With PBEsol, we obtain for a (110) slab of Rh₂NiGe [Fm3̄m] (t_film = 4.2 Å) a net magnetic moment μ of 0.38 Bohr magnetons per atom.
Calculations on MnPd₂Pt₂Zn₃ [Pmmm] with LDA yield a net magnetic moment μ of 0.56 Bohr magnetons per atom.
Calculations on a (100) slab of CaFeO₂Cl [C2/m] (t_film = 14.1 Å) with HSE03 (remark: not the ground state) yield a net magnetic moment μ of 0.87 Bohr magnetons per atom.
Calculations on a (100) slab of FeIr₂ [C2/m] (t_film = 9.3 Å) with r2SCAN (remark: not the ground state) yield a net magnetic moment μ of 1.21 Bohr magnetons per atom.
With LDA, we obtain for a (110) slab of VMn₂Co [Fm3̄m] (t_film = 4.0 Å) (remark: doubtful) a net magnetic moment μ of 1.29 Bohr magnetons per atom.
Calculations on ordered VNi₅As₀.₅P₀.₅ [I4/mmm] with r2SCAN yield a net magnetic moment μ of 0.24 Bohr magnetons per atom.
Calculations on a (101) surface slab of Sc₃Ru₂Pt (~12 Å thick ({310} of the parent cubic lattice), outermost Ru replaced by Co) with PBEsol yield a net magnetic moment μ of 0.06 Bohr magnetons per atom.
Calculations on Li2UN2 [P-3m1] with r2SCAN yield a net magnetic moment μ of 0.40 Bohr magnetons per atom.
With r2SCAN, we obtain for a (010) slab of Hf₂CrN₃ [Immm] (t_film = 8.9 Å) a net magnetic moment μ of 0.41 Bohr magnetons per atom.
With HISS, we obtain for TbSeO₃Cl [Pnma] a net magnetic moment μ of 1.00 Bohr magnetons per atom.
With HSE06, we obtain for KPrTe4 [P4/nbm] a net magnetic moment μ of 0.33 Bohr magnetons per atom.
Calculations on a (101̄0) slab of Rb₂LiTiCl₆ [P3̄m1] (t_film = 6.0 Å) with PBEsol+SOC yield a net magnetic moment μ of 0.10 Bohr magnetons per atom.
Calculations on MnCu₃N [Pm3̄m] with r2SCAN yield a net magnetic moment μ of 0.89 Bohr magnetons per atom.
With r2SCAN+rVV10, we obtain for the (110) surface of Fe2Al [I41/amd] (5.0 Å film) a net magnetic moment μ of 1.81 Bohr magnetons per atom.
With GAM, we obtain for a (112̄0) slab of hexagonal gadolinium oxysulfide [P3̄m1] (t_film = 7.6 Å) a net magnetic moment μ of 2.80 Bohr magnetons per atom.
With PBEsol, we obtain for the (110) surface of rutile MoO2 [P42/mnm] (9.8 Å film) a net magnetic moment μ of 0.27 Bohr magnetons per atom.
Calculations on a (101̄0) slab of AgCrTe₂ [R3̄m] (t_film = 3.4 Å) with WC yield a net magnetic moment μ of 0.79 Bohr magnetons per atom.
With LDA, we obtain for a (100) slab of USiSe [I4/mmm] (t_film = 5.8 Å) a net magnetic moment μ of 0.60 Bohr magnetons per atom.
Calculations on ordered OsAl₀.₅In₀.₅O₄ [P1̄] with WC yield a net magnetic moment μ of 0.12 Bohr magnetons per atom.
Calculations on a freestanding sheet of TaV₃Te₈ [R3̄m] (thickness 1 layer) with r2SCAN+D3(BJ) yield a net magnetic moment μ of 0.39 Bohr magnetons per atom.
With HSE06, we obtain for a (110) film of MnPt2Al (about 12 Å thick) (remark: not the ground state) a net magnetic moment μ of 1.14 Bohr magnetons per atom.
Calculations on a (110) slab of MnFe₂PdNi₂ [P4mm] (t_film = 3.7 Å) with r2SCAN yield a net magnetic moment μ of 2.06 Bohr magnetons per atom.
With HISS, we obtain for a (112̄0) slab of NaMgCuF₆ [P312] (t_film = 5.1 Å) (remark: doubtful: the run may have ended in a false, metastable or unconverged electronic or spin state) a net magnetic moment μ of 0.00 Bohr magnetons per atom.
Calculations on a (0001) slab of TaCo₂Ni [R3̄m] (t_film = 18.5 Å) with HSE06 yield a net magnetic moment μ of 0.40 Bohr magnetons per atom.
With HSE06, we obtain for a (110) slab of Co₂ZnAl₃ [P4/mmm] (t_film = 4.0 Å) a net magnetic moment μ of 0.46 Bohr magnetons per atom.
Calculations on a (110) slab of Ti₂VFe [P4/mmm] (t_film = 6.2 Å) with r2SCAN (remark: doubtful) yield a net magnetic moment μ of 0.44 Bohr magnetons per atom.
Calculations on a (110) slab of Ir₂Co [I4/mmm] (t_film = 9.4 Å) with PBEsol yield a net magnetic moment μ of 0.35 Bohr magnetons per atom.
With r2SCAN, we obtain for Na₂ZnFeF₆ [Amm2] a net magnetic moment μ of 0.40 Bohr magnetons per atom.
With r2SCAN+SOC, we obtain for NdCo₂P₂ [I4/mmm] a net magnetic moment μ of 0.94 Bohr magnetons per atom.
With r2SCAN+rVV10, we obtain for the (0001) surface of MnFe2Ni2 [R-3m] (4.0 Å film) a net magnetic moment μ of 2.38 Bohr magnetons per atom.
With MS0, we obtain for a (110) slab of DyHg [Pm3̄m] (t_film = 5.2 Å) (remark: doubtful: the cells may be in different spin or electronic states, so their differences needn't come from the stated change) a net magnetic moment μ of 2.36 Bohr magnetons per atom.
With PBEsol, we obtain for a (101̄1) slab of NiCu [R3̄m] (t_film = 6.4 Å) a net magnetic moment μ of 0.26 Bohr magnetons per atom.